Computed values

Task: estimate the SevenNet-0 (machine-learned potential) result for tetragonal O4 Sn1 Zr1 (I4₁/a, tetragonal).
Answer: volume per atom 12 Å³ per atom

Q: What does vdW-DF-cx give for ZrMo (P4/nmm)?
A: The volume per atom is 18 Å³ per atom.